Within HSE06, the (100) surface of Pt6Ag5 in C2/m (22.1 Å film) is found to have a calculated band-gap energy of 0.00 eV.
Within PBEsol, IrNbMg2 in F-43m is found to have a calculated band-gap energy of 0.41 eV.